Relaxed structures from a DFT study of an adlayer of cod on Rh(100)

They can include metastable forms and reference structures, such as a clean host or a free molecule. Learned potentials proposed many of the starting structures, and made any amorphous part.

A slab (C24H36Rh125), relaxed in rev-vdW-DF2 with the first 75 atoms held:
185
Lattice="13.4753 0 0 0 13.4753 0 0 0 27.5" pbc="T T F"
Rh 0 0 6
Rh 2.695 0 6
Rh 5.39 0 6
Rh 8.085 0 6
Rh 10.78 0 6
Rh 0 2.695 6
Rh 2.695 2.695 6
Rh 5.39 2.695 6
Rh 8.085 2.695 6
Rh 10.78 2.695 6
Rh 0 5.39 6
Rh 2.695 5.39 6
Rh 5.39 5.39 6
Rh 8.085 5.39 6
Rh 10.78 5.39 6
Rh 0 8.085 6
Rh 2.695 8.085 6
Rh 5.39 8.085 6
Rh 8.085 8.085 6
Rh 10.78 8.085 6
Rh 0 10.78 6
Rh 2.695 10.78 6
Rh 5.39 10.78 6
Rh 8.085 10.78 6
Rh 10.78 10.78 6
Rh 1.348 1.348 7.906
Rh 4.043 1.348 7.906
Rh 6.738 1.348 7.906
Rh 9.433 1.348 7.906
Rh 12.128 1.348 7.906
Rh 1.348 4.043 7.906
Rh 4.043 4.043 7.906
Rh 6.738 4.043 7.906
Rh 9.433 4.043 7.906
Rh 12.128 4.043 7.906
Rh 1.348 6.738 7.906
Rh 4.043 6.738 7.906
Rh 6.738 6.738 7.906
Rh 9.433 6.738 7.906
Rh 12.128 6.738 7.906
Rh 1.348 9.433 7.906
Rh 4.043 9.433 7.906
Rh 6.738 9.433 7.906
Rh 9.433 9.433 7.906
Rh 12.128 9.433 7.906
Rh 1.348 12.128 7.906
Rh 4.043 12.128 7.906
Rh 6.738 12.128 7.906
Rh 9.433 12.128 7.906
Rh 12.128 12.128 7.906
Rh 0 0 9.811
Rh 2.695 0 9.811
Rh 5.39 0 9.811
Rh 8.085 0 9.811
Rh 10.78 0 9.811
Rh 0 2.695 9.811
Rh 2.695 2.695 9.811
Rh 5.39 2.695 9.811
Rh 8.085 2.695 9.811
Rh 10.78 2.695 9.811
Rh 0 5.39 9.811
Rh 2.695 5.39 9.811
Rh 5.39 5.39 9.811
Rh 8.085 5.39 9.811
Rh 10.78 5.39 9.811
Rh 0 8.085 9.811
Rh 2.695 8.085 9.811
Rh 5.39 8.085 9.811
Rh 8.085 8.085 9.811
Rh 10.78 8.085 9.811
Rh 0 10.78 9.811
Rh 2.695 10.78 9.811
Rh 5.39 10.78 9.811
Rh 8.085 10.78 9.811
Rh 10.78 10.78 9.811
Rh 4.043 1.349 11.732
Rh 9.44 1.347 11.725
Rh 12.139 1.342 11.728
Rh 1.353 1.367 11.739
Rh 1.337 4.045 11.731
Rh 6.736 4.041 11.734
Rh 12.119 4.042 11.72
Rh 1.341 6.739 11.709
Rh 4.051 6.742 11.73
Rh 9.427 6.725 11.74
Rh 12.117 6.741 11.724
Rh 1.345 9.439 11.709
Rh 4.038 9.439 11.728
Rh 6.737 9.428 11.721
Rh 9.436 9.432 11.726
Rh 12.13 9.439 11.713
Rh 1.353 12.132 11.711
Rh 4.067 12.141 11.746
Rh 6.742 12.118 11.747
Rh 9.429 12.118 11.719
Rh 12.133 12.125 11.71
Rh 6.713 1.366 11.77
Rh 4.071 4.019 11.77
Rh 9.43 4.03 11.755
Rh 6.717 6.726 11.765
Rh 2.662 5.44 13.505
Rh 0.009 8.108 13.535
Rh 2.675 8.087 13.532
Rh 10.79 8.097 13.522
Rh 2.672 10.787 13.54
Rh 10.8 10.788 13.541
Rh 8.132 13.441 13.517
Rh 0.01 13.455 13.539
Rh 2.678 13.46 13.543
Rh 10.787 13.456 13.537
Rh 2.653 2.675 13.581
Rh 8.12 2.707 13.589
Rh 10.824 2.687 13.596
Rh 13.458 2.708 13.619
Rh 5.41 5.413 13.613
Rh 8.09 5.384 13.557
Rh 10.793 5.386 13.639
Rh 13.44 5.4 13.575
Rh 5.379 8.111 13.631
Rh 8.084 8.102 13.578
Rh 5.391 10.745 13.592
Rh 8.086 10.747 13.637
Rh 0.001 10.785 13.553
Rh 5.365 13.457 13.601
Rh 5.381 2.7 14.02
H 2.743 3.57 15.243
H 6.386 0.256 15.293
H 7.965 1.821 15.28
H 4.358 5.151 15.31
C 6.934 2.304 15.492
C 3.778 3.088 15.464
C 5.918 1.263 15.556
H 11.13 1.379 15.621
C 11.473 2.44 15.618
C 4.793 4.128 15.563
C 12.912 5.689 15.604
H 13.253 6.751 15.601
H 9.358 8.238 15.641
C 8.307 8.607 15.62
C 5.103 10.168 15.613
H 4.055 10.55 15.615
H 13.363 1.476 15.722
C 12.936 2.5 15.679
C 11.446 5.624 15.672
H 11.034 6.654 15.713
H 4.08 8.309 15.706
C 5.118 8.702 15.674
C 8.288 10.074 15.675
H 9.329 10.458 15.705
H 7.503 6.689 16.029
H 7.783 4.137 16.14
H 1.38 5.04 16.128
H 2.86 1.298 16.151
H 9.557 3.06 16.232
H 5.78 12.059 16.234
C 3.65 1.985 16.499
C 7.042 3.413 16.521
C 0.353 4.888 16.506
C 7.449 7.698 16.481
C 5.936 11.02 16.548
C 10.59 3.243 16.551
C 4.945 1.188 16.722
C 0.118 3.379 16.735
C 10.775 4.767 16.735
C 5.969 8.036 16.745
C 7.457 10.796 16.724
C 5.724 4.157 16.764
H 4.679 0.137 16.902
H 9.772 5.19 16.913
H 7.91 11.79 16.868
H 1.098 2.937 16.974
H 5.953 5.2 17.022
H 5.469 7.097 17.029
H 3.295 2.414 17.457
H 7.448 3.013 17.471
H 0.345 5.378 17.503
H 7.949 7.602 17.47
H 5.464 1.532 17.633
H 10.67 2.774 17.556
H 5.191 3.737 17.634
H 5.909 8.677 17.645
H 5.47 10.949 17.555
H 12.991 3.256 17.656
H 11.336 4.943 17.674
H 7.625 10.254 17.676

A slab (C24H36Rh125), relaxed in rev-vdW-DF2 with the first 75 atoms held:
185
Lattice="13.4753 0 0 0 13.4753 0 0 0 27.5" pbc="T T F"
Rh 0 0 6
Rh 2.695 0 6
Rh 5.39 0 6
Rh 8.085 0 6
Rh 10.78 0 6
Rh 0 2.695 6
Rh 2.695 2.695 6
Rh 5.39 2.695 6
Rh 8.085 2.695 6
Rh 10.78 2.695 6
Rh 0 5.39 6
Rh 2.695 5.39 6
Rh 5.39 5.39 6
Rh 8.085 5.39 6
Rh 10.78 5.39 6
Rh 0 8.085 6
Rh 2.695 8.085 6
Rh 5.39 8.085 6
Rh 8.085 8.085 6
Rh 10.78 8.085 6
Rh 0 10.78 6
Rh 2.695 10.78 6
Rh 5.39 10.78 6
Rh 8.085 10.78 6
Rh 10.78 10.78 6
Rh 1.348 1.348 7.906
Rh 4.043 1.348 7.906
Rh 6.738 1.348 7.906
Rh 9.433 1.348 7.906
Rh 12.128 1.348 7.906
Rh 1.348 4.043 7.906
Rh 4.043 4.043 7.906
Rh 6.738 4.043 7.906
Rh 9.433 4.043 7.906
Rh 12.128 4.043 7.906
Rh 1.348 6.738 7.906
Rh 4.043 6.738 7.906
Rh 6.738 6.738 7.906
Rh 9.433 6.738 7.906
Rh 12.128 6.738 7.906
Rh 1.348 9.433 7.906
Rh 4.043 9.433 7.906
Rh 6.738 9.433 7.906
Rh 9.433 9.433 7.906
Rh 12.128 9.433 7.906
Rh 1.348 12.128 7.906
Rh 4.043 12.128 7.906
Rh 6.738 12.128 7.906
Rh 9.433 12.128 7.906
Rh 12.128 12.128 7.906
Rh 0 0 9.811
Rh 2.695 0 9.811
Rh 5.39 0 9.811
Rh 8.085 0 9.811
Rh 10.78 0 9.811
Rh 0 2.695 9.811
Rh 2.695 2.695 9.811
Rh 5.39 2.695 9.811
Rh 8.085 2.695 9.811
Rh 10.78 2.695 9.811
Rh 0 5.39 9.811
Rh 2.695 5.39 9.811
Rh 5.39 5.39 9.811
Rh 8.085 5.39 9.811
Rh 10.78 5.39 9.811
Rh 0 8.085 9.811
Rh 2.695 8.085 9.811
Rh 5.39 8.085 9.811
Rh 8.085 8.085 9.811
Rh 10.78 8.085 9.811
Rh 0 10.78 9.811
Rh 2.695 10.78 9.811
Rh 5.39 10.78 9.811
Rh 8.085 10.78 9.811
Rh 10.78 10.78 9.811
Rh 12.118 1.333 11.746
Rh 1.346 1.351 11.736
Rh 4.042 1.355 11.713
Rh 6.751 1.361 11.731
Rh 9.436 1.35 11.746
Rh 1.343 4.044 11.738
Rh 12.113 4.033 11.738
Rh 4.044 4.056 11.742
Rh 9.41 4.055 11.747
Rh 1.367 6.718 11.741
Rh 4.039 6.733 11.735
Rh 6.739 6.727 11.73
Rh 9.416 6.728 11.729
Rh 12.128 6.742 11.72
Rh 4.038 9.429 11.714
Rh 6.741 9.432 11.71
Rh 9.442 9.432 11.725
Rh 1.354 12.123 11.732
Rh 4.05 12.127 11.709
Rh 6.732 12.13 11.712
Rh 9.425 12.132 11.728
Rh 12.13 12.123 11.72
Rh 6.754 4.035 11.754
Rh 1.336 9.427 11.752
Rh 12.143 9.436 11.757
Rh 2.719 0.004 13.535
Rh 5.383 2.667 13.537
Rh 13.46 2.687 13.547
Rh 5.373 5.406 13.537
Rh 10.777 5.418 13.527
Rh 5.406 8.112 13.537
Rh 8.089 8.096 13.534
Rh 10.772 8.079 13.541
Rh 2.719 10.79 13.534
Rh 8.063 10.767 13.536
Rh 5.385 13.467 13.548
Rh 8.058 13.464 13.525
Rh 2.694 2.667 13.56
Rh 10.813 2.701 13.571
Rh 13.452 5.4 13.61
Rh 0.033 8.03 13.621
Rh 2.726 8.106 13.56
Rh 0.003 10.806 13.638
Rh 5.391 10.783 13.55
Rh 10.775 10.794 13.574
Rh 0.003 13.442 13.591
Rh 10.774 13.422 13.645
Rh 8.064 2.701 13.718
Rh 2.669 5.412 13.744
Rh 8.101 5.397 13.763
H 10.164 1.937 15.422
C 9.408 2.757 15.55
H 2.192 8.36 15.472
H 0.737 3.112 15.596
H 3.242 3.446 15.595
H 5.553 3.684 15.591
H 10.87 4.303 15.602
H 6.195 6.143 15.59
C 0.274 7.312 15.648
H 9.445 10.9 15.618
C 10.492 11.282 15.609
C 0.217 12.911 15.633
C 2.521 4.295 15.651
C 6.938 5.322 15.67
C 13.203 5.947 15.659
H 12.101 6.033 15.677
H 1.244 11.06 15.721
C 0.202 11.443 15.69
C 10.509 12.75 15.686
H 9.465 13.118 15.73
H 1.262 13.295 15.654
H 8.017 1.141 15.799
C 8.099 2.24 15.798
H 4.237 5.529 15.818
C 3.143 5.565 15.826
C 8.26 5.818 15.861
H 8.335 6.917 15.88
H 12.976 8.058 15.917
H 12.84 1.333 16.066
H 11.284 9.373 16.072
C 1.627 7.703 16.214
C 1.224 3.855 16.281
C 10.054 3.931 16.262
C 6.316 4.09 16.302
C 12.817 0.32 16.505
C 11.348 10.395 16.491
C 0.168 4.888 16.672
C 2.644 6.68 16.731
C 12.829 10.743 16.746
C 7.138 2.888 16.773
C 9.276 5.152 16.765
C 11.348 13.418 16.771
H 12.746 4.306 16.937
H 10.039 5.909 17.019
H 3.53 7.276 17.011
H 1.458 8.432 17.03
H 13.331 9.799 17.005
H 10.835 0.871 17.075
H 6.402 2.122 17.068
H 10.591 3.497 17.133
H 1.481 3.259 17.182
H 5.721 4.446 17.168
H 13.319 0.419 17.492
H 10.849 10.328 17.482
H 0.467 5.399 17.604
H 7.693 3.14 17.694
H 8.774 4.913 17.719
H 2.28 6.233 17.672
H 12.897 11.36 17.661
H 11.297 12.764 17.662

A slab (C32H48Rh125), relaxed in rev-vdW-DF2 with the first 75 atoms held:
205
Lattice="13.4753 0 0 0 13.4753 0 0 0 27.5" pbc="T T F"
Rh 0 0 6
Rh 2.695 0 6
Rh 5.39 0 6
Rh 8.085 0 6
Rh 10.78 0 6
Rh 0 2.695 6
Rh 2.695 2.695 6
Rh 5.39 2.695 6
Rh 8.085 2.695 6
Rh 10.78 2.695 6
Rh 0 5.39 6
Rh 2.695 5.39 6
Rh 5.39 5.39 6
Rh 8.085 5.39 6
Rh 10.78 5.39 6
Rh 0 8.085 6
Rh 2.695 8.085 6
Rh 5.39 8.085 6
Rh 8.085 8.085 6
Rh 10.78 8.085 6
Rh 0 10.78 6
Rh 2.695 10.78 6
Rh 5.39 10.78 6
Rh 8.085 10.78 6
Rh 10.78 10.78 6
Rh 1.348 1.348 7.906
Rh 4.043 1.348 7.906
Rh 6.738 1.348 7.906
Rh 9.433 1.348 7.906
Rh 12.128 1.348 7.906
Rh 1.348 4.043 7.906
Rh 4.043 4.043 7.906
Rh 6.738 4.043 7.906
Rh 9.433 4.043 7.906
Rh 12.128 4.043 7.906
Rh 1.348 6.738 7.906
Rh 4.043 6.738 7.906
Rh 6.738 6.738 7.906
Rh 9.433 6.738 7.906
Rh 12.128 6.738 7.906
Rh 1.348 9.433 7.906
Rh 4.043 9.433 7.906
Rh 6.738 9.433 7.906
Rh 9.433 9.433 7.906
Rh 12.128 9.433 7.906
Rh 1.348 12.128 7.906
Rh 4.043 12.128 7.906
Rh 6.738 12.128 7.906
Rh 9.433 12.128 7.906
Rh 12.128 12.128 7.906
Rh 0 0 9.811
Rh 2.695 0 9.811
Rh 5.39 0 9.811
Rh 8.085 0 9.811
Rh 10.78 0 9.811
Rh 0 2.695 9.811
Rh 2.695 2.695 9.811
Rh 5.39 2.695 9.811
Rh 8.085 2.695 9.811
Rh 10.78 2.695 9.811
Rh 0 5.39 9.811
Rh 2.695 5.39 9.811
Rh 5.39 5.39 9.811
Rh 8.085 5.39 9.811
Rh 10.78 5.39 9.811
Rh 0 8.085 9.811
Rh 2.695 8.085 9.811
Rh 5.39 8.085 9.811
Rh 8.085 8.085 9.811
Rh 10.78 8.085 9.811
Rh 0 10.78 9.811
Rh 2.695 10.78 9.811
Rh 5.39 10.78 9.811
Rh 8.085 10.78 9.811
Rh 10.78 10.78 9.811
Rh 9.428 1.343 11.719
Rh 1.337 1.356 11.728
Rh 4.038 1.353 11.698
Rh 12.126 1.365 11.746
Rh 4.053 4.042 11.727
Rh 6.745 4.04 11.722
Rh 9.413 4.021 11.739
Rh 12.124 4.036 11.72
Rh 1.345 4.052 11.713
Rh 1.339 6.74 11.745
Rh 4.04 6.737 11.733
Rh 6.749 6.725 11.746
Rh 9.425 6.737 11.702
Rh 12.14 6.736 11.705
Rh 1.34 9.434 11.728
Rh 4.026 9.438 11.734
Rh 6.736 9.425 11.716
Rh 9.435 9.439 11.726
Rh 4.044 12.12 11.71
Rh 6.754 12.116 11.744
Rh 12.125 12.135 11.726
Rh 6.77 1.372 11.759
Rh 12.159 9.467 11.76
Rh 1.312 12.102 11.764
Rh 9.429 12.099 11.755
Rh 2.733 0.029 13.498
Rh 5.364 2.708 13.533
Rh 5.392 5.402 13.533
Rh 10.802 5.427 13.495
Rh 10.761 8.045 13.488
Rh 2.69 8.069 13.535
Rh 5.361 13.445 13.503
Rh 10.768 13.473 13.531
Rh 8.09 0.019 13.592
Rh 13.445 0.047 13.583
Rh 0.024 2.718 13.627
Rh 2.689 2.728 13.574
Rh 10.792 2.67 13.583
Rh 0.008 5.354 13.598
Rh 2.699 5.373 13.632
Rh 8.073 5.413 13.592
Rh 0.018 8.059 13.592
Rh 5.387 8.085 13.616
Rh 8.077 8.111 13.589
Rh 5.39 10.734 13.591
Rh 2.701 10.769 13.564
Rh 10.766 10.802 13.579
Rh 8.054 10.744 13.654
Rh 8.013 2.671 13.922
Rh 0.007 10.81 14.057
H 5.843 1.432 15.224
H 10.463 3.604 15.216
H 0.745 0.014 15.298
H 8.882 5.124 15.306
H 12.704 8.19 15.314
H 11.089 9.726 15.292
H 2.373 11.927 15.341
C 6.869 1.792 15.541
C 9.476 3.067 15.475
C 8.425 4.079 15.48
C 13.146 9.241 15.519
C 0.308 12.434 15.507
C 7.747 0.606 15.61
H 4.116 2.959 15.551
C 3.053 3.287 15.583
C 13.306 4.715 15.632
H 12.245 5.056 15.645
H 9.329 8.312 15.647
C 8.268 8.652 15.634
C 5.048 10.082 15.592
C 12.067 10.213 15.587
H 3.989 10.411 15.55
C 1.385 11.469 15.623
C 13.381 3.251 15.697
C 2.996 4.756 15.66
H 4.027 5.172 15.685
H 4.062 8.201 15.677
C 5.096 8.613 15.655
C 8.179 10.114 15.715
H 12.369 2.81 15.754
H 9.187 10.568 15.764
H 7.203 13.142 15.806
H 9.763 0.004 15.972
H 2.444 1.338 16.141
H 1.551 8.481 16.142
H 11.941 13.265 16.15
H 6.549 4.79 16.181
H 0.458 6.638 16.22
H 7.634 6.713 16.167
H 5.654 12.013 16.212
C 9.022 0.683 16.44
C 2.29 2.367 16.514
C 7.338 4.104 16.534
C 7.459 7.734 16.532
C 0.79 9.174 16.543
C 12.66 12.516 16.524
C 9.655 2.076 16.615
C 0.634 5.609 16.556
C 5.802 10.973 16.555
C 2.156 5.419 16.74
C 5.936 7.921 16.716
H 10.737 1.936 16.779
C 0.785 2.595 16.754
C 6.735 2.714 16.762
C 1.459 10.527 16.812
C 7.301 10.721 16.804
C 11.931 11.181 16.751
H 2.583 6.419 16.927
H 5.509 6.915 16.872
H 10.863 11.382 16.926
H 0.345 1.614 16.993
H 5.668 2.821 17.015
H 2.514 10.357 17.079
H 7.748 11.68 17.108
H 8.831 0.261 17.448
H 2.796 2.393 17.505
H 9.275 2.543 17.541
H 7.728 4.529 17.48
H 7.924 7.766 17.542
H 0.417 8.726 17.486
H 5.286 10.922 17.54
H 13.054 12.909 17.483
H 7.2 2.223 17.632
H 0.166 5.546 17.562
H 0.663 3.198 17.675
H 2.333 4.847 17.673
H 5.756 8.465 17.665
H 7.404 10.066 17.689
H 12.302 10.687 17.666
H 1 11.023 17.685

A slab (C32H48Rh125), relaxed in rev-vdW-DF2 with the first 75 atoms held:
205
Lattice="13.4753 0 0 0 13.4753 0 0 0 27.5" pbc="T T F"
Rh 0 0 6
Rh 2.695 0 6
Rh 5.39 0 6
Rh 8.085 0 6
Rh 10.78 0 6
Rh 0 2.695 6
Rh 2.695 2.695 6
Rh 5.39 2.695 6
Rh 8.085 2.695 6
Rh 10.78 2.695 6
Rh 0 5.39 6
Rh 2.695 5.39 6
Rh 5.39 5.39 6
Rh 8.085 5.39 6
Rh 10.78 5.39 6
Rh 0 8.085 6
Rh 2.695 8.085 6
Rh 5.39 8.085 6
Rh 8.085 8.085 6
Rh 10.78 8.085 6
Rh 0 10.78 6
Rh 2.695 10.78 6
Rh 5.39 10.78 6
Rh 8.085 10.78 6
Rh 10.78 10.78 6
Rh 1.348 1.348 7.906
Rh 4.043 1.348 7.906
Rh 6.738 1.348 7.906
Rh 9.433 1.348 7.906
Rh 12.128 1.348 7.906
Rh 1.348 4.043 7.906
Rh 4.043 4.043 7.906
Rh 6.738 4.043 7.906
Rh 9.433 4.043 7.906
Rh 12.128 4.043 7.906
Rh 1.348 6.738 7.906
Rh 4.043 6.738 7.906
Rh 6.738 6.738 7.906
Rh 9.433 6.738 7.906
Rh 12.128 6.738 7.906
Rh 1.348 9.433 7.906
Rh 4.043 9.433 7.906
Rh 6.738 9.433 7.906
Rh 9.433 9.433 7.906
Rh 12.128 9.433 7.906
Rh 1.348 12.128 7.906
Rh 4.043 12.128 7.906
Rh 6.738 12.128 7.906
Rh 9.433 12.128 7.906
Rh 12.128 12.128 7.906
Rh 0 0 9.811
Rh 2.695 0 9.811
Rh 5.39 0 9.811
Rh 8.085 0 9.811
Rh 10.78 0 9.811
Rh 0 2.695 9.811
Rh 2.695 2.695 9.811
Rh 5.39 2.695 9.811
Rh 8.085 2.695 9.811
Rh 10.78 2.695 9.811
Rh 0 5.39 9.811
Rh 2.695 5.39 9.811
Rh 5.39 5.39 9.811
Rh 8.085 5.39 9.811
Rh 10.78 5.39 9.811
Rh 0 8.085 9.811
Rh 2.695 8.085 9.811
Rh 5.39 8.085 9.811
Rh 8.085 8.085 9.811
Rh 10.78 8.085 9.811
Rh 0 10.78 9.811
Rh 2.695 10.78 9.811
Rh 5.39 10.78 9.811
Rh 8.085 10.78 9.811
Rh 10.78 10.78 9.811
Rh 4.053 1.347 11.71
Rh 12.121 1.331 11.739
Rh 1.349 1.351 11.725
Rh 6.755 1.37 11.711
Rh 9.445 1.357 11.722
Rh 1.341 4.04 11.731
Rh 4.038 4.049 11.726
Rh 6.764 4.046 11.747
Rh 12.111 4.033 11.738
Rh 9.41 4.06 11.743
Rh 1.357 6.71 11.725
Rh 4.036 6.726 11.714
Rh 6.727 6.739 11.735
Rh 9.414 6.726 11.722
Rh 12.124 6.741 11.717
Rh 1.333 9.422 11.748
Rh 6.738 9.437 11.724
Rh 9.432 9.442 11.73
Rh 1.365 12.106 11.733
Rh 4.056 12.126 11.719
Rh 9.427 12.13 11.716
Rh 12.134 12.122 11.712
Rh 12.141 9.432 11.751
Rh 4.067 9.459 11.756
Rh 6.701 12.1 11.765
Rh 2.699 0.019 13.52
Rh 8.109 0.031 13.469
Rh 5.386 2.697 13.521
Rh 13.459 2.679 13.539
Rh 5.372 5.393 13.514
Rh 10.77 5.42 13.525
Rh 2.687 8.06 13.497
Rh 8.106 8.077 13.524
Rh 10.772 8.08 13.539
Rh 5.367 0.067 13.585
Rh 2.695 2.664 13.556
Rh 10.808 2.697 13.562
Rh 13.449 5.386 13.605
Rh 0.018 8.021 13.631
Rh 5.42 8.063 13.583
Rh 8.101 10.749 13.554
Rh 2.687 10.809 13.56
Rh 10.794 10.79 13.574
Rh 13.469 10.808 13.636
Rh 0.002 13.443 13.584
Rh 10.784 13.417 13.649
Rh 8.062 2.708 13.726
Rh 2.67 5.4 13.746
Rh 8.096 5.4 13.799
Rh 5.4 10.814 14.067
H 6.145 0.027 15.303
H 4.654 8.188 15.316
H 3.051 9.809 15.331
H 7.763 11.914 15.285
H 10.15 1.872 15.397
C 9.419 2.709 15.544
H 2.09 8.215 15.51
C 5.098 9.233 15.533
C 5.718 12.446 15.517
H 0.76 3.02 15.567
H 3.257 3.399 15.568
H 5.594 3.738 15.633
C 2.521 4.237 15.625
H 10.929 4.2 15.621
C 4.043 10.221 15.641
H 9.545 10.838 15.619
C 10.57 11.262 15.617
C 6.785 11.466 15.608
C 0.224 12.959 15.628
H 1.264 13.359 15.645
C 7.019 5.331 15.737
C 13.155 5.832 15.662
H 12.05 5.897 15.67
H 6.288 6.154 15.657
C 0.21 7.196 15.662
H 1.278 11.132 15.68
C 0.23 11.489 15.674
C 10.546 12.731 15.695
H 9.496 13.082 15.744
H 8.017 1.121 15.8
C 8.101 2.219 15.798
C 3.125 5.513 15.833
H 4.22 5.494 15.841
C 8.357 5.78 15.907
H 8.483 6.873 15.917
H 12.902 7.943 15.9
H 12.816 1.363 16.073
H 6.984 8.456 16.128
H 11.361 9.369 16.126
H 3.853 13.241 16.152
C 1.23 3.77 16.255
C 10.105 3.846 16.276
C 1.545 7.589 16.268
C 6.368 4.106 16.35
C 12.821 0.35 16.513
C 6.234 9.155 16.535
C 11.428 10.4 16.519
C 4.605 12.534 16.542
C 0.146 4.771 16.658
C 12.909 10.76 16.748
C 7.161 2.871 16.791
C 9.363 5.079 16.796
C 2.582 6.578 16.773
C 6.913 10.512 16.785
C 3.942 11.178 16.818
C 11.365 13.412 16.787
H 12.741 4.158 16.911
H 13.434 9.819 16.972
H 7.981 10.344 16.994
H 10.829 0.849 17.099
H 6.404 2.119 17.074
H 10.624 3.378 17.141
H 10.144 5.813 17.058
H 3.445 7.193 17.088
H 1.355 8.304 17.092
H 2.878 11.339 17.058
H 1.499 3.172 17.152
H 5.79 4.46 17.23
H 13.329 0.459 17.496
H 5.873 8.714 17.487
H 10.936 10.361 17.516
H 4.997 12.978 17.48
H 0.426 5.275 17.598
H 7.725 3.086 17.716
H 8.858 4.839 17.749
H 2.227 6.089 17.695
H 4.384 10.697 17.706
H 6.5 10.999 17.686
H 12.992 11.364 17.672
H 11.336 12.75 17.672
